We ran rev-vdW-DF2 on the band of the antisymmetric C-H stretch of CH3 bonded to N (6 modes per cell) at the reacting site after the step Si-H* + Hf(NEtMe)4 → Si-Hf(NEtMe)3* + HNEtMe on H-passivated Si(111) surface with one H bonded to each top-layer Si (cell area 1.2 nm²) (remark: not checked against measurements; the product may have lower forms) and found that its infrared intensity I<sub>⊥</sub> (per cell, field perpendicular to the surface plane) is 35 km/mol.